Simulation summary

monolayer Bi2Se3 stacked on monolayer GaS
functional: r²SCAN+rVV10
interface binding energy: 12.8 meV/Å²
interlayer distance: 3.41 Å
interface dipole (ID): 0.0586 eV

monolayer SnS stacked on monolayer HfS2
functional: r²SCAN+rVV10
interface binding energy: 17.1 meV/Å²
interlayer distance: 3.27 Å
interface dipole (ID): -0.306 eV

monolayer GaGeTe stacked on monolayer SnSe
functional: r²SCAN+rVV10
interface binding energy: 17.7 meV/Å²
interlayer distance: 3.54 Å
interface dipole (ID): -0.111 eV

monolayer MoSeTe stacked on monolayer PdS2
functional: r²SCAN+rVV10
interface binding energy: 16.9 meV/Å²
interlayer distance: 3.49 Å
interface dipole (ID): -0.0682 eV

monolayer BN stacked on monolayer Mo0.75W0.25Se2
functional: r²SCAN+rVV10
interface binding energy: 17.3 meV/Å²
interlayer distance: 3.49 Å
interface dipole (ID): -0.162 eV

WSe2 on PtS2
functional: r²SCAN+rVV10
interface binding energy: 16.0 meV/Å²
interlayer distance: 3.48 Å
interface dipole (ID): -0.0691 eV

monolayer LaOBr stacked on monolayer BiOI
functional: r²SCAN+rVV10
interface binding energy: 10.3 meV/Å²
interlayer distance: 3.66 Å
interface dipole (ID): -0.00519 eV

monolayer CdCl2 stacked on monolayer PtSTe
functional: r²SCAN+rVV10
interface binding energy: 10.9 meV/Å²
interlayer distance: 3.64 Å
interface dipole (ID): -0.0516 eV

monolayer ZrSSe stacked on monolayer BiTeBr
functional: r²SCAN+rVV10
interface binding energy: 11.1 meV/Å²
interlayer distance: 3.43 Å
interface dipole (ID): 0.0470 eV

monolayer CdBr2 stacked on monolayer WS2
functional: r²SCAN+rVV10
interface binding energy: 13.0 meV/Å²
interlayer distance: 3.51 Å
interface dipole (ID): -0.0479 eV

monolayer GaGeTe stacked on monolayer SnS2
functional: r²SCAN+rVV10
remark: unreliable, as it has next to no gap
interface binding energy: 12.4 meV/Å²
interlayer distance: 3.68 Å
interface dipole (ID): -0.0498 eV

MoS2 on PbI2
functional: r²SCAN+rVV10
interface binding energy: 11.8 meV/Å²
interlayer distance: 3.59 Å
interface dipole (ID): 0.0797 eV

monolayer HfNCl stacked on monolayer SnS2
functional: r²SCAN+rVV10
interface binding energy: 12.6 meV/Å²
interlayer distance: 3.37 Å
interface dipole (ID): -0.0580 eV

monolayer PtS2 stacked on monolayer TiNBr
functional: r²SCAN+rVV10
interface binding energy: 12.0 meV/Å²
interlayer distance: 3.44 Å
interface dipole (ID): 0.0446 eV

monolayer MoSSe stacked on monolayer MoTeS
functional: r²SCAN+rVV10
interface binding energy: 17.9 meV/Å²
interlayer distance: 3.44 Å
interface dipole (ID): -0.106 eV

PtSTe on MoSe2
functional: r²SCAN+rVV10
interface binding energy: 16.0 meV/Å²
interlayer distance: 3.71 Å
interface dipole (ID): -0.0698 eV

monolayer PtSe2 stacked on monolayer ZrNBr
functional: r²SCAN+rVV10
interface binding energy: 13.4 meV/Å²
interlayer distance: 3.51 Å
interface dipole (ID): 0.105 eV

monolayer Bi2Te2Se stacked on monolayer MoTe2
functional: r²SCAN+rVV10
remark: unreliable, as it has next to no gap
interface binding energy: 15.4 meV/Å²
interlayer distance: 3.75 Å
interface dipole (ID): 0.0728 eV

CaFI on Bi2Se3
functional: r²SCAN+rVV10
interface binding energy: 10.9 meV/Å²
interlayer distance: 3.62 Å
interface dipole (ID): -0.0588 eV

monolayer Bi2Te3 stacked on monolayer TiNBr
functional: r²SCAN+rVV10
remark: unreliable, as it has next to no gap
interface binding energy: 11.5 meV/Å²
interlayer distance: 3.58 Å
interface dipole (ID): -0.0844 eV

monolayer WTeSe stacked on monolayer MoSTe
functional: r²SCAN+rVV10
interface binding energy: 17.9 meV/Å²
interlayer distance: 3.75 Å
interface dipole (ID): 0.0902 eV

monolayer InOBr stacked on monolayer WTeSe
functional: r²SCAN+rVV10
interface binding energy: 12.8 meV/Å²
interlayer distance: 3.47 Å
interface dipole (ID): 0.0355 eV

InOBr on Cu2WS4
functional: r²SCAN+rVV10
interface binding energy: 9.68 meV/Å²
interlayer distance: 3.32 Å
interface dipole (ID): -0.0247 eV

monolayer BiI3 stacked on monolayer MoS2
functional: r²SCAN+rVV10
interface binding energy: 12.4 meV/Å²
interlayer distance: 3.55 Å
interface dipole (ID): -0.0782 eV